DFT results

Within r2SCAN meta-GGA, NbCuGa2 (P4/mmm) is found to have an rms vibrational amplitude of niobium along a single axis at T = 298 K of 0.060 Å, an rms vibrational amplitude of copper along a single axis at T = 298 K of 0.090 Å and an rms vibrational amplitude of gallium along a single axis at T = 298 K of 0.075 Å.

Within r2SCAN meta-GGA, W2CoB2 (Immm) is found to have an rms vibrational amplitude of tungsten along a single axis at T = 298 K of 0.044 Å, an rms vibrational amplitude of cobalt along a single axis at T = 298 K of 0.051 Å and an rms vibrational amplitude of boron along a single axis at T = 298 K of 0.063 Å.

cobalt(II) metaphosphate (C2/c) was studied in r2SCAN+U, where its rms vibrational amplitude of cobalt along a single axis at T = 298 K equals 0.076 Å, its rms vibrational amplitude of phosphorus along a single axis at T = 298 K equals 0.070 Å and its rms vibrational amplitude of oxygen along a single axis at T = 298 K equals 0.094 Å.

PtIn (C2/m) was studied in r2SCAN meta-GGA, where its rms vibrational amplitude of platinum along a single axis at T = 298 K equals 0.085 Å and its rms vibrational amplitude of indium along a single axis at T = 298 K equals 0.087 Å.

Ca₂CdSb₂ (Pnma) was studied in r2SCAN+rVV10, where its rms vibrational amplitude of calcium along a single axis at T = 298 K equals 0.131 Å, its rms vibrational amplitude of cadmium along a single axis at T = 298 K equals 0.118 Å and its rms vibrational amplitude of antimony along a single axis at T = 298 K equals 0.108 Å.

CuGeAsSe (R3m) was studied in r2SCAN meta-GGA, where its rms vibrational amplitude of copper along a single axis at T = 298 K equals 0.118 Å, its rms vibrational amplitude of germanium along a single axis at T = 298 K equals 0.092 Å, its rms vibrational amplitude of arsenic along a single axis at T = 298 K equals 0.090 Å and its rms vibrational amplitude of selenium along a single axis at T = 298 K equals 0.099 Å.

Cu₃AsSe₂S₂ (C2) was studied in r2SCAN meta-GGA, where its rms vibrational amplitude of copper along a single axis at T = 298 K equals 0.124 Å, its rms vibrational amplitude of arsenic along a single axis at T = 298 K equals 0.090 Å, its rms vibrational amplitude of selenium along a single axis at T = 298 K equals 0.100 Å and its rms vibrational amplitude of sulfur along a single axis at T = 298 K equals 0.100 Å.

Mg₃NF₃ (Pm3̄m) was studied in r2SCAN meta-GGA, where its rms vibrational amplitude of magnesium along a single axis at T = 298 K equals 0.072 Å, its rms vibrational amplitude of nitrogen along a single axis at T = 298 K equals 0.062 Å and its rms vibrational amplitude of fluorine along a single axis at T = 298 K equals 0.090 Å.